{"compound": "CaCuP", "space_group": "P63/mmc", "system": "neutral P self-interstitial (P_i), 24-atom cell, from the pure elements", "method": "DFT-LDA", "remark": "doubtful: it includes the strain energy of another functional's geometry", "E_f [eV]": 1.4}
{"compound": "PtSSe", "space_group": "P3m1", "system": "P at the Se position (P_Se) (site 3 of 4), 1 in 12", "method": "PET-MAD-S 1.6 (machine-learned potential)", "remark": "doubtful: it includes the strain energy of another functional's geometry", "substitution energy E_sub [eV]": 0.6}
{"compound": "Ba4SO3", "space_group": "Pm-3m", "method": "r²SCAN+D3(BJ)", "theoretical energy gap [eV]": 2.2}
{"compound": "Mg3ZnSe4", "space_group": "Pm-3m", "method": "DFT (PBEsol)", "incompressibility [GPa]": 69}
{"compound": "MoRu3", "space_group": "P63/mmc", "method": "r2SCAN meta-GGA", "mean density of states in a window of roughly ±0.2 eV centred on E_F [states/eV per atom]": 0.953}
{"compound": "GeSi3O8", "space_group": "Cmmm", "system": "Ag at the Si position (Ag_Si) (site 1 of 2), 1 in 6", "method": "DFT-LDA", "remark": "doubtful", "M_tot per cell [μB]": 0.500, "maximum site-projected spin moment [μB]": 0.184}
{"compound": "(100)-oriented TiNbGe2Si2 surface", "space_group": "C2", "system": "6.4 Å film", "method": "DFT (PBE)", "work function [eV]": 4.2}
{"compound": "RuPdZnPb", "space_group": "P4mm", "system": "(110) surface, 11.4 Å film", "method": "PW91", "mean density of states in a window of roughly ±0.2 eV centred on E_F [states/eV per atom]": 0.591}